According to r²SCAN+rVV10, C9H9NO2 [P-1, triclinic] has a me* of 2.50 mₑ.
According to r²SCAN+rVV10, C10H10AuClN2S2 [C2/c] has a conduction-band density-of-states effective mass of 3.4 mₑ, an effective conduction band density of states (300 K) of 1.6e+20 per cm³, a CB1–CB2 separation of 0.00 eV, a valence-band hole effective mass of 2.5 mₑ, a m*_DOS,h of 9.4 mₑ and a valence band effective density of states Nv at 300 K of 7.3e+20 per cm³.
According to r2SCAN, AuZn [P2_13, cubic] has a DOS(EF) (with SOC) of 0.27 per eV per atom.
According to r2SCAN, Cu2WO4 [P-1, triclinic] has a conduction-band density-of-states effective mass of 5.9 mₑ, an effective conduction band density of states (300 K) of 3.6e+20 per cm³, a CB1–CB2 separation of 0.00 eV, a valence-band hole effective mass of 9.4 mₑ, a m*_DOS,h of 8.8 mₑ and a valence band effective density of states Nv at 300 K of 6.5e+20 per cm³.